a-InGaZnO<sub>4</sub> obtained at a quenching rate of 270 K ps⁻¹, O atom (neighbours Ga at 1.82 Å (which has 4 O), Ga at 1.86 Å (4 O), Zn at 1.98 Å (5 O); 3.28 Å from the defect) at an O vacancy (charge 0; the missing O was bonded to 2 In and 2 Zn; nearest metals In at 1.4 Å, Zn at 2.0 Å, Zn at 2.0 Å, Zn at 3.3 Å and Ga at 3.3 Å) by r2SCAN with half a core hole (remark: such values missed their lab check; a learned potential made the glass; the structure isn't a minimum in HSE06; includes a lasting rearrangement of the glass) → shift of the onset of the O K-edge absorption (relative to the same atom without the defect) 0.84 eV, shift of the centroid of the O K-edge absorption (relative to the same atom without the defect) 0.32 eV
amorphous oxide of In and Ga in the atomic ratio 1:5, O atom (neighbours Ga at 1.93 Å (which has 4 O), Ga at 1.96 Å (4 O), Ga at 2.00 Å (5 O); 1.98 Å from the defect) at an O vacancy (charge +2; the missing O was bonded to 3 Ga; nearest metals Ga at 1.8 Å, Ga at 2.0 Å, Ga at 2.3 Å, Ga at 2.5 Å and Ga at 3.2 Å) by r2SCAN with half a core hole (remark: such values missed their lab check; a learned potential made the glass; includes a lasting rearrangement of the glass) → shift of the onset of the O K-edge absorption (relative to the same atom without the defect) -0.28 eV, shift of the centroid of the O K-edge absorption (relative to the same atom without the defect) -0.97 eV